First-principles data

anti-ThCr2Si2-type BiLa₂O₂ was studied in DFT-r2SCAN, where its E_form equals -2.93 eV per atom.
Cu₂Pb₄O₅ [#15] (temperature: 300) was studied in Boltzmann equation in PET-MAD, on a structure that the potential relaxed and DFT didn't, where its off-diagonal share of the lattice thermal conductivity at 300 K in an MLIP-based BTE calculation equals 9.52 %, its 4-phonon scattering normalised by total scattering for heat-transporting modes at 300 K (phonon Boltzmann equation, MLFF) equals 10.8 %, its phonon mean free path at 50% cumulative lattice thermal conductivity at 300 K (BTE, machine-learning potential) equals 21.1 nm, its lattice thermal conductivity κ_a at 300 K (Boltzmann transport, ML potential) equals 2.93 W m-1 K-1, its κ_L along b at 300 K (BTE, MLIP) equals 1.36 W m-1 K-1 and its κ_L along c at 300 K (MLIP-BTE) equals 3.66 W m-1 K-1.
LiNb6Ir [Pm-3] was studied in DFT-r2SCAN, where its volume equals 17.0 A^3/atom.
BiMnSbO6 [P312] was studied in r2SCAN+rVV10, where its maximum local moment m_max equals 2.49 μB, its saturation magnetisation μ_0M_s equals 0.00 T and its energy of the lowest non-ferromagnetic order relative to the ferromagnetic state equals -10 meV per magnetic atom.